First-principles data

According to rev-vdW-DF2//r2SCAN+rVV10, Si(110) with top-site H termination (one H per top Si atom) and 7.2 I per nm² substituted for H (cell area 1.25 nm²) (remark: a rebuilt layer, which a real surface needn't reach; r2SCAN+rVV10 missed its lab check on level shifts) has a vacuum potential energy step change from the unmodified surface, relative to the deep-slab potential of 0.47 eV. According to rev-vdW-DF2//r2SCAN+rVV10, the initially clean TiO₂-terminated tetragonal SrTiO₃(001) slab with 0.8 HBr per square nanometre adsorbed (cell area 1.21 nm²) has a vacuum potential energy step change from the unmodified surface, relative to the deep-slab potential of 0.60 eV. According to HSE06//r2SCAN+rVV10, initially bare GaN(10-10), after replacing 2 N by 3 O at 1.0 places per nm² (cell area 0.99 nm²) has a vacuum potential energy step change from the unmodified surface, relative to the deep-slab potential of 0.53 eV. According to HSE06//r2SCAN+rVV10, initially bare α-Al2O3(1-102), after replacing 4.1 O per nm² by 2 Cl each (1.22 nm² cell) (remark: a rebuilt layer, which a real surface needn't reach) has a vacuum potential energy step change from the unmodified surface, relative to the deep-slab potential of 1.76 eV.